Task: estimate the r²SCAN result for a neutral Sc vacancy (V_{Sc}) in BiScO₄ [P2/c] (Sc-rich growth conditions).
Answer: formation energy 14.35 eV

Task: estimate the r²SCAN result for Hf₃TiN₄ [R3̄m].
Answer: volume 11.1 Å³ per atom

Task: estimate the r²SCAN result for a (1 0 0)-oriented surface of Sc₁₅Mo₈ReO₄₈ [Fmm2].
Answer: surface energy σ 1.03 J/m²

Task: estimate the r²SCAN result for the (11-20) surface of Co4Ga3Sn [R-3m].
Answer: H₂O adsorption energy using the regularized-restored SCAN (r²SCAN) functional -0.40 eV, NH₃ adsorption energy using the regularized-restored SCAN (r²SCAN) functional -0.75 eV and adsorption energy of H₂O relative to that of NH₃ at the r²SCAN level 0.354 eV

Task: estimate the r²SCAN result for ReBe16Sn15As32 [P-4].
Answer: shear modulus G 46 GPa and tensile modulus 112 GPa

Task: estimate the r²SCAN result for a (0 0 1)-oriented surface of Pt₅ZnAs [P4/mmm].
Answer: surface energy σ 1.16 J/m²

Q: What does HSE06 give for Al3BC [P63/mmc]?
A: The calculated minimum direct energy gap is 2.35 eV, the ρ is 2.86 g cm⁻³ and the ΔE vs. competing phases is 7 meV per atom.

Task: estimate the r²SCAN result for a (1 2 1̄)-oriented surface of LaY₃Sc₄O₁₂ [Pm].
Answer: EA (semi-local DFT) 1.69 eV and ionization potential (semilocal DFT) 6.57 eV

Q: What does r2SCAN+rVV10 give for Ge3As2Te6 [R-3m]?
A: The elongation of the equilibrium morphology is 1, the flatness of the Wulff construction is 1.9, the Wulff area fraction of the main facet family is 49 %, the ⟨γ⟩_Wulff is 0.27 J/m², the formation energy ΔEf for a 5 nm crystallite is 0.057 eV atom⁻¹ and the ECS sphericity is 0.84.

Q: What does r²SCAN give for LaZrSb [P4/nmm] (remark: the magnetic order is undecided)?
A: The site magnetic moment (max.) is 0.22 μ_B, the spontaneous magnetization is 0.09 T, the magnitude of the spin polarisation P at the Fermi energy is 3 % and the energy by which FM order is favored over the best competing order is 2.4 meV per magnetic atom.

Task: estimate the r²SCAN result for ThCu₂Ga₃ [P6/mmm].
Answer: formation energy -0.40 eV atom⁻¹

Q: What does r2SCAN0 give for Sr₇MnSn₈F₄₈ [Fm3̄m]?
A: The formation energy is -3.33 eV atom⁻¹.

Task: estimate the r2SCAN, from the Fermi surface result for Np₂Ni₃Si [P6₃/mmc].
Answer: mean plasma frequency 2.04 eV

Q: What does derived from HSE06, and from the study of self-trapping (r2SCAN, with the carrier's self-interaction removed), with any spin-orbit correction give for CaGaO(BO₃) [Ccc2]?
A: The calculated band gap (including any spin-orbit correction) minus the self-trapped hole level depth is 3.44 eV.

Task: estimate the r²SCAN result for a (3 3 1)-oriented surface of V₂TcOs [Fm3̄m].
Answer: surface energy σ 3.26 J/m²

Task: estimate the r²SCAN result for a (1 0 3)-oriented surface of HfTi₂N₃ [Immm].
Answer: Ead (intact H₂, r2SCAN) -0.13 eV

Q: What does r²SCAN give for the (0001) surface of DyFe2Al [P-3m1]?
A: The surface energy σ is 1.73 J/m².

Task: estimate the r2SCANh result for CaMg₇Hg₈O₁₆ [C2/m].
Answer: magnetization M 0.00 μB/atom

Task: estimate the r2SCAN, at 300 K with vibrations result for ZrMoN [P4/nmm].
Answer: mean atomic volume at T = 300 K (r²SCAN, lattice vibrations included) 13.56 Å³ per atom

Task: estimate the r2SCAN+rVV10 result for GeSb2Te4 [R3m].
Answer: volume 31.3 Å³ per atom

Q: What does r²SCAN give for the (103) surface of MoZn5 [Immm]?
A: The work function Φ is 4.46 eV.

Q: What does r²SCAN give for LaRh₂Ge [Cmcm]?
A: The formation energy is -0.93 eV atom⁻¹.

Task: estimate the r²SCAN result for Bi₂CoFeO₆ [R3].
Answer: formation energy -1.35 eV atom⁻¹

Task: estimate the r²SCAN result for CaTi₃N [P4/mmm].
Answer: ρ 3.96 g cm⁻³, ΔE vs. competing phases 558 meV per atom, energy of cohesion 4.50 eV atom⁻¹ and total density of states (TDOS) at EF 0.83 per eV per atom